Computed values

Formula & Functional & Remark & Enthalpy of mixing ΔH_mix with respect to pure Fd3̄m germanium and Fd3̄m carbon [meV per atom] \\
\hline
zinc-blende germanium carbide & HSE12+SOC & doubtful: it includes the strain energy of another functional's geometry & 351.6 \\